First-principles data

At the DFT-LDA level, the (10-11) facet of nickel gold tin antimonide Ni2AuSn2Sb2 (R-3m) (slab thickness = 11.0 Å) shows a D(E) averaged from about 0.2 eV below to about 0.2 eV above E_F of 0.545 states/eV per atom. At the r²SCAN level, the (001) facet of intermetallic MnAu5Cu6 (Immm) (slab thickness = 17.8 Å) shows a D(E) averaged from about 0.2 eV below to about 0.2 eV above E_F of 0.326 states/eV per atom, a spin polarization near the Fermi level of -11.65 % and a maximum local spin moment of 4.192 Bohr magnetons. According to DFT-LDA, intermetallic Mn3Ni (I4/mmm) (remark: doubtful) has a D(E) averaged from about 0.2 eV below to about 0.2 eV above E_F of 1.163 states/eV per atom, a ⟨v_F⟩ of 2.918 10⁵ m/s, a spin polarization near the Fermi level of 26.92 % and a maximum local spin moment of 0.819 Bohr magnetons. According to GGA-PBEsol, the (110) facet of intermetallic Ta5Rh (P4/mmm) (slab thickness = 6.9 Å) has a D(E) averaged from about 0.2 eV below to about 0.2 eV above E_F of 1.298 states/eV per atom. At the rev-vdW-DF2 level, the (110) surface of Y4AuAl3 (P4/mmm) (12.6 Å film) shows a D(E) averaged from about 0.2 eV below to about 0.2 eV above E_F of 0.658 states/eV per atom. According to r²SCAN, the (101) surface of Ti5PdSb2 (I4/mcm) (11.5 Å film) has a D(E) averaged from about 0.2 eV below to about 0.2 eV above E_F of 1.129 states/eV per atom. According to GGA-PBEsol, the (100) surface of IrPt (P4/nmm) (6.8 Å film) has a D(E) averaged from about 0.2 eV below to about 0.2 eV above E_F of 1.477 states/eV per atom. At the r²SCAN level, the (010) facet of magnesium cobalt arsenide MgCoAs (Pnma) (slab thickness = 5.9 Å) shows a D(E) averaged from about 0.2 eV below to about 0.2 eV above E_F of 0.863 states/eV per atom.